When a Mn interstitial defect in cubic yttrium oxide is calculated with DD-RSH-CAM (remark: a lower state may be missing; this method missed its lab check on levels), the zero phonon line (electron capture at charge +3) is 4.71 eV, the relaxation energy (electron capture at charge +3) is 2.10 eV, the emission peak if radiative (electron capture at charge +3) is 2.60 eV and the emission width at 300 K (electron capture at charge +3) is 0.95 eV.
We ran DD-RSH-CAM + a hydrogenic model with r2SCAN's band mass on Pb replacing Bi in BiSbTe3 [No. 10] (ordered alloy) (remark: an unsure finite-size correction; spin-orbit coupling matters here, and is left out; this method missed its lab check) and found that its transition level above valence band (0/-1) is 0.00 eV and its transition level below conduction band (0/-1) is 0.47 eV.
When Br replacing O in beta-gallium oxide (oxygen site having 3 gallium neighbours, mean distance 1.91 Å, excess of spin-up over spin-down worth 0 μB at charge +3 and 1 μB at charge +2) is calculated with DD-r2SCAN (remark: one charge is never the lowest (negative U); one vibration describes it poorly; the host also self-traps holes; from an extrapolated curve; such barriers missed their lab check, and real ones can be far lower), the Marcus capture barrier (hole capture at charge +2) is 0.29 eV.
We ran rev-vdW-DF2 on CH2CC* on Al-terminated Ni2Al3(10-11) and found that its shortest bond from adsorbate C to surface Al is 1.94 Å, its longest C-C bond length within the adsorbate is 1.44 Å and its C-H bond length within the adsorbate is 1.10 Å.
When single Y atom on freestanding 1T-TiS2 monolayer with one S vacancy in the top S layer (adsorbed state for incidence from below) is calculated with r2SCAN+rVV10 (remark: this method missed its lab check), the height above the sheet's mid-plane is -2.73 Å.
We ran r2SCAN on the complex formed by an O-site vacancy and Lu replacing Hf in monoclinic hafnium oxide (most stable configuration of each charge state) (remark: its two charges lie on unlike sites or axes; not checked against measurements) and found that its transition level above valence band (+1/0) is 3.11 eV, its pressure coefficient of the transition level's height above the valence band (+1/0) is -4 meV/GPa and its pressure coefficient of the transition level's depth below the conduction band (+1/0) is 9 meV/GPa.
We ran r2SCAN+rVV10 on Al at the CSL interface of Ir(111) with two graphene layers (solute density one per 0.83 nm², 13:16 coincidence cell, 13.9° rotation, graphene strained by -0.5% and -0.5%) (remark: the same calculation in r2SCAN missed its lab check; an idealized interface, with no sites tried inside the graphene) and found that its Rice-Wang change in the work of separation per solute atom (negative if embrittling) (solute on the Ir fracture surface) is -0.10 eV and its change in the work of separation per area (solute on the Ir fracture surface) is -0.02 J/m².
We ran HSE06 on r2SCAN+rVV10 geometries on the SWSe/SeWS bilayer of Janus WSSe in the AbA BcB configuration (with +2% biaxial strain applied, stacking notation starts at the bottom, capitals mark anions) (remark: not checked against measurements) and found that its valence band maximum relative to the vacuum above (at Γ) is -5.928 eV, its share of the valence band maximum on layer 1 from the bottom is 45 %, its share of the valence band maximum on layer 2 from the bottom is 55 %, its conduction band minimum relative to the vacuum above (at K) is -4.408 eV, its share of the conduction band minimum on layer 1 from the bottom is 100 % and its share of the conduction band minimum on layer 2 from the bottom is 0.00 %.
When the gas-phase dissociative electron attachment e⁻ + FeCpEt(CO)2 → FeCp(CO)2 + C2H5⁻ is calculated with B2GP-PLYP-D3(BJ)//ωB97X-D3(BJ) (remark: not checked against measurements; spin-contaminated), the thermochemical threshold energy at 0 K is 2.36 eV.
When a B interstitial defect in iridium oxide (IrO2) [No. 136] (ground-state site, B–O coordination number 4, boron uptake from B2H6 with H2 evolution) is calculated with RPBE on rescaled r2SCAN geometries (remark: not checked against measurements), the solution energy (without zero-point energy) is 0.00 eV and the solution energy (with zero-point energy from r2SCAN) is -0.29 eV.
When an intermediate of the gas-phase ligand exchange Nb(N(CH3)2)5 + Al(CH3)3 → Nb(N(CH3)2)4(CH3) + Al(N(CH3)2)(CH3)2 (2S+1 = 1, bonds present: old and new, off-path structure) is calculated with ωB97M-V//ωB97X-D3(BJ) (remark: not checked against measurements), the enthalpy at 298 K relative to the separated reactants is -80.6 kJ/mol.
We ran HSE06 on an O vacancy near the interface of amorphous SiO2 on β-Ga2O3(-201) (0.4 Å into the amorphous SiO2 from interface 2, at a site bonded to 2 Ga + 1 Si) (remark: one site in one model; this method missed its lab check) and found that its effective correlation energy U (charge +1) is 0.16 eV.
We ran r2SCAN with semicore states on an O atom (bonded to 2 In and 1 Zn at 2.00 to 2.12 Å) in amorphous multicomponent oxide with In, Ga and Zn cations in a mole ratio of 3:1:1 (sample 7, generated by quenching, no defect introduced) (remark: such values missed their lab check; a learned potential made the glass) and found that its quadrupole coupling C_Q of ¹⁷O is 5.41 MHz.
We ran optB88-vdW//rev-vdW-DF2 on Cu(acac)2 adsorbed on Al-terminated θ-CuAl2(001) precovered with 2.7 CH3CH(CH2)CH3 per nm² (1.83 nm² cell, acac: acetylacetonate) (remark: the same calculation in rev-vdW-DF2 missed its lab check on clean surfaces; the surface itself rearranges; the layer rearranges into a higher form than its reference, and a lower one may exist; it may split as it lands; the search may have missed a lower arrangement of the layer) and found that its adsorption energy (negative if bound) is -4.91 eV.
We ran HSE06 ΔSCF on r2SCAN geometries on a hydroxyl's O at interstitial H (charge -1; with two electrons trapped on metals) in amorphous In2O3 (remark: a learned potential made the glass; without the cell's charged background, about 0.2 eV higher per unit of positive charge; most sites may ionize in a larger cell; some sites aren't minima in HSE06; most sites include a lasting rearrangement of the glass; most sites are probably less stable than at charge +1) and found that its core-level O 1s binding-energy shift (relative to its element's mean in the defect-free film, mean over 35 sites) is 1.20 eV, its core-level O 1s binding-energy shift (relative to its element's mean in the defect-free film, lowest of 35 sites) is 0.44 eV, its core-level O 1s binding-energy shift (relative to its element's mean in the defect-free film, highest of 35 sites) is 1.95 eV, its core-level O 1s binding-energy shift (relative to its element's mean in the defect-free film, mean over the 4 sites where it's bonded to 2 In) is 1.17 eV and its core-level O 1s binding-energy shift (relative to its element's mean in the defect-free film, mean over the 30 sites where it's bonded to 3 In) is 1.20 eV.
We ran LDA on zinc blende ZnO co-doped with 8.33% Na and 8.33% Y on the cation sites (no applied stress, one SQS realization with cell contents Zn40Na4Y4O48) (remark: not checked against measurements) and found that its energy relative to the wurtzite phase is 15.2 meV per formula unit.
We ran LAK on r2SCAN geometries on a Ga atom (bonded to 4 O; 3.54 Å from the defect) at an O vacancy (charge 0; the missing O was bonded to 2 Ga and 1 Zn; nearest metals Ga at 1.4 Å, Zn at 1.9 Å, Ga at 2.0 Å, Ga at 3.3 Å and Ga at 3.4 Å) in amorphous gallium-zinc oxide (1:1 Ga:Zn) (remark: such values missed their lab check; a learned potential made the glass) and found that its quadrupole coupling C_Q of ⁷¹Ga is -9.8 MHz.
We ran rev-vdW-DF2 on NH2 adsorbed on Mo(321) precovered with 1.2 PhEt per nm² (1.67 nm² cell, PhEt: ethylbenzene) and found that its shortest bond from adsorbate N to surface Mo is 2.15 Å and its longest N-H bond length within the adsorbate is 1.03 Å.
When an O atom (bonded to 4 Ga; 3.01 Å from the defect) at an O vacancy (charge +2; the missing O was bonded to 3 Ga; nearest metals Ga at 1.8 Å, Ga at 2.0 Å, Ga at 2.4 Å, Ga at 3.2 Å and Ga at 3.2 Å) in amorphous gallium-zinc oxide (5:1 Ga:Zn) is calculated with r2SCAN (remark: such values missed their lab check; a learned potential made the glass), the quadrupole coupling C_Q of ¹⁷O is -2.99 MHz and the field-gradient asymmetry η is 0.29.
We ran rev-vdW-DF2 on IrCp(CO)2 adsorbed on Ir(211) precovered with 7.7 NH per nm² (1.82 nm² cell) and found that its shortest bond from adsorbate Ir to surface Ir is 2.73 Å, its shortest bond from adsorbate C to surface Ir is 2.02 Å, its longest Ir-C bond length within the adsorbate is 2.19 Å, its longest C-C bond length within the adsorbate is 1.50 Å and its longest C-O bond length within the adsorbate is 1.20 Å.
We ran r2SCAN+rVV10//rev-vdW-DF2 on the surface step RhO(hfac)* → Rh(hfac)* + O* on Rh(211) (hfac: hexafluoroacetylacetonate) (remark: the same calculation in rev-vdW-DF2 missed its lab check; the slab's lower magnetic state isn't used) and found that its activation barrier from the adsorbed reactant is 0.59 eV.
We ran r2SCAN on ZrN [Fm-3m] (in shear on (110) along [001], other stresses relaxed) (remark: past the first instability in r2SCAN) and found that its shortest Zr-N distance (among the unstrained crystal's neighbours, at the highest stress) is 2.24 Å and its longest Zr-N distance (among the unstrained crystal's neighbours, at the highest stress) is 2.44 Å.
When H-precovered (17.6 atoms/nm²), Si-terminated C54-TiSi2(111) with adsorbed TiF4 (1.36 nm² of surface per periodic cell) is calculated with RPBE//rev-vdW-DF2 (remark: the same calculation in rev-vdW-DF2 missed its lab check on clean surfaces; the surface itself rearranges; the layer has a lower arrangement that the search missed; the search may have missed a lower arrangement of the layer; may include a further rebuilding of the surface), the adsorption energy (negative if bound) is 0.11 eV and the change in adsorption energy from the clean surface (positive if weaker) is 0.02 eV.
We ran r2SCAN with a full core hole on an O atom (neighbours Zn at 1.95 Å (which has 4 O), In at 2.06 Å (5 O), In at 2.13 Å (6 O)) in amorphous indium-zinc oxide (5:1 In:Zn) (pristine, quenched model 2, 1 eV broadening, energies calibrated against the measured ZnO peak) (remark: not checked against measurements; a learned potential made the glass) and found that its peak cross-section of the O K-edge absorption (1st of 4 peaks) is 0.76 Mb, its peak cross-section of the O K-edge absorption (2nd of 4 peaks) is 0.72 Mb, its peak cross-section of the O K-edge absorption (3rd of 4 peaks) is 0.79 Mb and its peak cross-section of the O K-edge absorption (4th of 4 peaks) is 0.45 Mb.
When the etch step (*Ge)(*Si)GeF2 + HF(g) → (*Si)GeF3 + *GeH (HF breaking the Ge-Ge back bond; once the site has reacted with 1 HF) on H-terminated Si0.5Ge0.5(100)-(2×1) with one H per dimer atom (the Ge atom with initial neighbours F 1.75 Å, F 1.77 Å, Si 2.39 Å, Ge 2.43 Å, cleaving its 2.43 Å bond, 1.22 nm² slab cell) is calculated with transition-state theory on HSE06-D3(BJ)//r2SCAN+rVV10 with a ωB97M-V cluster correction (remark: r2SCAN+rVV10 missed its lab check on barriers; one random arrangement of the alloy), the log10 of the rate of crossing the barrier in s⁻¹ (from the gas at 1 Torr, per free site, 25 °C) is -26.1, the log10 of the rate of crossing the barrier in s⁻¹ (from the gas at 1 Torr, per free site, 250 °C) is -13.7, the log10 of the rate of crossing the barrier in s⁻¹ (from the gas at 1 Torr, per free site, 600 °C) is -6.9, the log10 of the rate constant of crossing the barrier in s⁻¹ (from the adsorbed state, 25 °C) is -22.7, the log10 of the rate constant of crossing the barrier in s⁻¹ (from the adsorbed state, 250 °C) is -7.6 and the log10 of the rate constant of crossing the barrier in s⁻¹ (from the adsorbed state, 600 °C) is 0.4.
We ran r2SCAN+rVV10 on a surface Al atom (bonded to 3 N, and to S of the adsorbate; 1.7 Å below the adsorbate-free surface's top heavy atom) beside intact adsorbed H2S on AlN(0001) surface with three F atoms per four surface Al atoms (adsorption density 1.00 nm⁻²) (remark: the slab has an unscreened polarization field; a bond of the surface opens) and found that its shortest bond length Al-N is 1.88 Å, its longest bond length Al-N is 1.90 Å and its bond length Al-S (to the adsorbate) is 2.38 Å.
We ran TASK on r2SCAN geometries on InAlP2 (P-4m2) with Mg on 12.5% of the In sites (1.4×10²¹ cm⁻³) (ordered alloy, periodic array of neutral dopants, at the undoped r2SCAN lattice, no spin-orbit coupling) (remark: the same calculation in HSE06 missed its lab check; the band edge that is followed isn't the host's outermost in this method) and found that its theoretical change in the band gap (undoped host with as many holes in jellium) is 0.064 eV.
We ran optB88-vdW//rev-vdW-DF2 on the elementary step TiBr4(ads) + H(ads) → TiBr3(ads) + HBr(ads) on Al-terminated Al3Ti(110) at a precoverage of 17.1 H nm⁻² (1.4 nm² of surface per periodic cell) (remark: the same calculation in rev-vdW-DF2 missed its lab check on clean surfaces' barriers; the barrier may be too high, as the path starts above the reactants' lowest state; the layer rearranges into a higher form than its reference, and a lower one may exist; the search may have missed a lower arrangement of the layer; it binds differently on the clean surface; the clean surface's value is doubtful) and found that its energy of the transition state less that on the clean surface, both relative to the gas is 1.71 eV.
We ran HSE06 (partly with r2SCAN force constants) + T-matrix and Boltzmann transport on vanadium replacing C in 3C-silicon carbide (q = +1, spin moment 2 μB, V relaxed off-site into an interstitial-vacancy-like configuration, defect density 1e20 cm⁻³, without phonon-carrier scattering) (remark: the same calculation in r2SCAN missed its lab check on dopants that give free carriers; leaves out scattering by the defect's spin or reorientation; may not be converged in the phonon mesh) and found that its lattice thermal conductivity at 300 K (with only the defect's mass change) is 304 W/(m K).
When gaseous MgCpPh (name: (cyclopentadienyl)(phenyl)magnesium) is calculated with G0W0@ωB97X-D3(BJ)//ωB97X-D3(BJ) (remark: not checked against measurements), the binding energy of occupied level 14 (counted from the highest, with levels of like energy grouped) is 18.1 eV, the binding energy of occupied level 15 (counted from the highest, with levels of like energy grouped) is 18.8 eV, the binding energy of occupied level 16 (counted from the highest, with levels of like energy grouped) is 22.7 eV, the binding energy of occupied level 17 (counted from the highest, with levels of like energy grouped) is 25.7 eV and the binding energy of occupied level 18 (counted from the highest, with levels of like energy grouped) is 27.1 eV.
We ran ωB97X-D3(BJ) on the gas-phase reaction MoOCl4 + SiF(OH)(OSiH3)2 → Mo(OSiF(OSiH3)2)(OH)Cl4 (second reactant: a molecular model of a silanol beside a fluoride; surface modeled: silica) and found that its zero-point contribution to the reaction enthalpy is 6.2 kJ/mol.
When the gas-phase dissociative electron attachment e⁻ + P(SMe)3 → P(SMe)2 + SMe⁻ is calculated with PBE0-D3(BJ)//ωB97X-D3(BJ) (remark: not checked against measurements), the thermochemical threshold energy at 0 K is 0.89 eV.